Calculated properties

CdHgZn2Te3Se (Cm, monoclinic)
functional: TASK
direction-averaged hole mass mh (harmonic mean): 0.251 m0

AgInSiTe4 (I-4, tetragonal)
functional: r2SCAN+D3(BJ)
direction-averaged hole mass mh (harmonic mean): 0.372 m0